{"compound": "W", "space_group": "Im3̄m", "system": "ordered alloy with Ir substituting for 1 of 16 W atoms, charge-neutral W₁₅Ir cell with Pm-3m symmetry", "method": "r2SCAN meta-GGA", "remark": "good to about 1 Å³", "misfit volume per Ir solute atom with respect to the pure host [Å^3]": -1.4}